compound  symmetry  case  functional  remark  result
α-quartz SiO2  P3221  Hf on Si's site next to Zr on Si's site, charge -1, spin 1/2, about C1 symmetry, nucleus: O with 1 Si at 1.59 Å and 1 Hf at 1.95 Å, 4.65 Å from the atom with the most spin  DD-PBE0 on HSE06 geometries  a lower, rearranged state exists  isotropic ¹⁷O hyperfine coupling a -19.3 MHz; axial ¹⁷O hyperfine coupling b (A∥ = a + 2b) -2.66 MHz; quadrupole coupling eQVzz/h of ¹⁷O -2.88 MHz; net spin on the atom (in its Voronoi cell) 0.016 electrons
B adatom on Ag(100)  -  -  transition-state theory on r²SCAN+rVV10  this method missed its lab check on barriers; the saddle lies beneath the surface; the prefactor is assumed, and may be tenfold off  rate per path of hopping in the easiest direction (25 °C) 3.4e-05 s⁻¹; rate per path of hopping in the easiest direction (100 °C) 0.13 s⁻¹; rate per path of hopping in the easiest direction (250 °C) 1600 s⁻¹; rate per path of hopping in the easiest direction (400 °C) 320000 s⁻¹